compound & symmetry & functional & result \\
\hline
Cu2GeSeS2 & Imm2 & DFT (r2SCAN) & calculated density 4.91 g/cm³; E$_{compound}$ − E$_{competing}$ phases 2 meV per atom; cohesive energy (E$_{coh}$) 3.73 eV/atom; density of states at the Fermi level 0.01 per eV per atom \\
iron cobalt germanide Fe$_3$Co$_4$Ge$_2$ & P-3m1 & DFT (r2SCAN) & net spin moment 1.61 μ_B/atom \\